GLLB-SC gives Ga3P2As (P3m1) (at 6 GPa) a computed band gap of 2.02 eV.

MACE-MPA-0 (machine-learned potential) gives MnCoPd6 (P4/mmm) a lowest optical phonon at the zone centre (negative if imaginary) of 90.91 cm⁻¹.

DFT-PBEsol predicts that Ta₅CAs₄ (No. 166) (under an applied pressure of 3 GPa) has a density of 12.87 g/cm³, a mean distance to the nearest neighbour of 2.497 Å and a mean distance from the As site to its 6 nearest neighbours of 2.654 Å.

rVV10 predicts that MoWS₂Te₂ (No. 187) (-3% [1-100] uniaxial strain) has a lattice constant a of 3.322 Å, a lattice constant c of 13.51 Å, a density of 7.563 g/cm³, a mean distance to the nearest neighbour of 2.588 Å, a shortest distance from Te to its first shell of neighbours of 2.720 Å and a longest distance from Te to its first shell of neighbours of 2.740 Å.

DFT (LDA) gives SnMoTe4 (P-6m2) a volume of 26.1 Å³/atom.

rev-vdW-DF2 predicts that Ga₄TeSe₂S (No. 8) (under biaxial strain of +2.4% in the (001) plane, other dimensions fixed) has a hole mass (harmonic mean over directions) of 0.339 m_e, an energy relative to the unstrained cell of 6.361 meV/atom and a mean in-plane stress, positive in tension of 1.813 GPa.

DFT-PBEsol predicts that TaFeO₂Se₂ (No. 10) (+0.75% [001] uniaxial strain) has a net moment of 0.00 μB/atom.

PET-OMAD-S (machine-learned potential) gives SnPb₄Se₃Te₂ (No. 8) a shear modulus (Hill average) of 19.76 GPa, a Young's modulus (Hill average) of 51.77 GPa, a Poisson's ratio (Hill average) of 0.310, a longitudinal speed of sound in a polycrystal of 2.995 km/s, a transverse speed of sound in a polycrystal of 1.573 km/s and an elastic Debye temperature of 168.7 K.

optB88-vdW predicts that Al₂Ni (No. 164) has a computed band gap of 0.00 eV.

DFT-PBEsol predicts that Sn₂Ca₂O₅Te (No. 97) (under an applied pressure of 2 GPa) has a volume of 15.3 Å³/atom.

DFT-r2SCAN gives Ga2AlAs2Sb (Imm2) (-0.75% uniaxial strain along [100]) a lowest optical phonon at the zone centre (negative if imaginary) of 62.38 cm⁻¹.

DFT (LDA) gives AlB2-type hafnium diboride (No. 191) a lowest optical phonon at the zone centre (negative if imaginary) of 458.1 cm⁻¹.